- alpha-lead dioxide, (111) facet: r2SCAN+rVV10 work function φ 6.45 eV
- trigonal NZr6 (P-31m), (0001) facet: r2SCAN+rVV10 work function φ 4.37 eV
- HfMoN2 (P63/mmc), (10-13) surface: DFT (r2SCAN) work function φ 3.54 eV
- η6-Cu5Sn4 (C2), (101) surface: DFT (r2SCAN) work function φ 4.44 eV